crystal & symmetry & system & functional & result \\
\hline
Y6Bi3TeSe2 & C2/m & (010) surface, 12.8 Å film & r2SCAN+SOC & surface energy γ 0.97 J m⁻² \\
tetragonal PtMg2SrSi (1 0 0) & No. 107 & 6.6 Å thick layer & SCAN+rVV10 & mean density of states in a window of roughly ±0.2 eV centred on EF 0.596 states/eV per atom \\
orthorhombic ordered BaAg2Sb0.5As1.5 & No. 21 & Pb on the As site (PbAs) (5-fold site), substituted fraction x = 1/9 & HSE06 & mean density of states in a window of roughly ±0.4 eV centred on EF 0.287 states/eV per atom \\
orthorhombic AlYGeO5 & No. 55 & Si on the Ge site (SiGe), substituted fraction x = 1/4 & r2SCAN & substitution energy E_sub -3.09 eV \\